Calculated properties

compound & functional & remark & E$_{ads}$ (vs. isolated atom, negative = bound) [eV] \\
\hline
single W adatom on the Cu(100) surface & GGA-PBEsol & the same calculation in r2SCAN+rVV10 missed its lab check on metal adatoms; functionals disagree on its spin & -4.151 \\